DFT results

Compound; Space group; System; Theory; Remark; ΔE_sub [eV]
trigonal Pb6STe5; P-3m1, No. 164; Cu_{Pb} defect (site 2 of 3), 1-in-24 replacement; SevenNet-l3i5 (machine-learned potential); -; 1.13
tetragonal Sn5Ge7; P-4m2, No. 115; Ga_{Ge} defect (site 4 of 4), 1-in-14 replacement; DFT (PBEsol); -; -0.01
monoclinic SnSi7C2Ge6; Cm, No. 8; P_{C} defect (4-fold site), 1-in-6 replacement; MACE-MPA-0 (machine-learned potential); -; -1.80
trigonal PtZrSe2Te2; P3m1, No. 156; I_{Se} defect (next to 3 Zr), 1-in-8 replacement; HSE06+D3(BJ); -; 0.46
TiRhZn; P-3m1; Hf substituting for Ti, 1 in 12; DFT (LDA); doubtful: it includes the strain energy of another functional's geometry; 0.02
tetragonal NiRhSi2; P4mm, No. 99; Sb_{Si} defect (next to 4 Ni, 2 Rh and 4 Si), 1-in-16 replacement; r2SCAN+rVV10; -; 1.39
monoclinic CoRuMg2Sb2; C2/c, No. 15; Cu_{Co} defect, 1-in-4 replacement; hybrid DFT (HSE06); doubtful: it includes the strain energy of another functional's geometry; -0.87
monoclinic La2CaSe4; P2/m, No. 10; Bi_{Ca} defect, 1-in-4 replacement; r2SCAN+rVV10; -; 5.04
monoclinic Al2Ag2STe3; C2, No. 5; Br_{S} defect, 1-in-4 replacement; MACE-MPA-0+D3(BJ) (machine-learned potential); -; 0.68
trigonal In2NP; P3m1, No. 156; Si_{In} defect (site 2 of 6), 1-in-18 replacement; r2SCAN+D3(BJ); doubtful: it includes the strain energy of another functional's geometry; -1.21
Ga2GeO5; Pnnm; Cr substituting for Ge, 1 in 4; hybrid DFT (HSE06); doubtful: it includes the strain energy of another functional's geometry; 0.01
chalcopyrite GaCuSe2; -; vanadium substitutional on Ga, 1-in-8 replacement; DFT (r2SCAN); -; -0.07
Lu3TlC; Pm-3m; Cl substituting for C, 1 in 8; hybrid DFT (HSE06); -; 0.51
triclinic Bi4Sb2S2Te7; P1, No. 1; Sn_{Bi} defect (site 3 of 4), 1-in-8 replacement; HSE06+D3(BJ); doubtful: it includes the strain energy of another functional's geometry; 0.32
cubic Cr4ZrHf; F-43m, No. 216; Mo_{Cr} defect, 1-in-16 replacement; hybrid DFT (HSE06); -; -1.15
tetragonal MgK2Cl2I2; I4/mmm, No. 139; S_{Cl} defect, 1-in-10 replacement; DFT (r2SCAN); -; 2.77
PbCdSeTe; P1; In substituting for Pb (next to 3 Se), 1 in 9; r2SCAN+rVV10; -; 0.32
3R-GaSe; -; Mo_{Ga} defect (site 2 of 2), 1-in-14 replacement; r2SCAN+D3(BJ); -; 3.10
trigonal Cd2MgS3; P3m1, No. 156; Ga_{Cd} defect (site 4 of 4), 1-in-12 replacement; mBEEF; doubtful: it includes the strain energy of another functional's geometry; 1.30
ilmenite-type SnZnO3; -; Te_{Sn} defect, 1-in-8 replacement; r2SCAN+rVV10; -; 3.53
orthorhombic Ni4MnCa2Ge3; C222, No. 21; Y_{Ca} defect, 1-in-6 replacement; DFT (PBEsol); not the ground state; -0.92
orthorhombic MgSrGe; Pnma, No. 62; Bi_{Ge} defect, 1-in-8 replacement; MACE-MPA-0 (machine-learned potential); -; -0.16
MoSi2-type Ti2Pd; I4/mmm; Mg substituting for Pd, 1 in 9; hybrid DFT (HSE06); doubtful; 2.01
tetragonal Zn2Rh4HfSi; P4/mmm, No. 123; Ga_{Si} defect, 1-in-4 replacement; r2SCAN+D3(BJ); -; 0.09
gamma-Ti3O5; C2/c; Ca substituting for Ti (site 2 of 2), 1 in 12; DFT (r2SCAN); -; -0.51
4Hb-TaSe2; P6_3/mmc, No. 194; P_{Se} defect (site 1 of 2), 1-in-24 replacement; rVV10; -; 0.63
orthorhombic In4P3As; Pmm2, No. 25; Se_{As} defect, 1-in-4 replacement; TPSS; doubtful: it includes the strain energy of another functional's geometry; 0.13
epsilon-MoO3; -; Ge_{Mo} defect, 1-in-8 replacement; r2SCAN+rVV10; -; 5.92
Mg3HgZn2S6; Cm; In substituting for Mg (site 2 of 3), 1 in 9; hybrid DFT (HSE06); -; 3.23
zinc-blende GaN; F-43m, No. 216; Cl_{N} defect, 1-in-16 replacement; DFT (LDA); doubtful: it includes the strain energy of another functional's geometry; 4.47
Pb4SeTe3; P-1; Bi substituting for Pb (next to 1 Se and 5 Te), 1 in 16; DFT (LDA); doubtful: it includes the strain energy of another functional's geometry; 0.84
cubic BiInRh; F-43m, No. 216; Cu_{Rh} defect, 1-in-8 replacement; DFT (LDA); doubtful: it includes the strain energy of another functional's geometry; 0.85